Cu2Sb-type MnAlGe (P4/nmm), Cr_{Mn} center, sublattice concentration 1/8 | DFT (PBEsol) | energy of substitution: 0.26 eV
M'-YTaO₄, Ir_{Ta} center, sublattice concentration 1/4 | TM (remark: doubtful: it includes the strain energy of another functional's geometry) | energy of substitution: 9.14 eV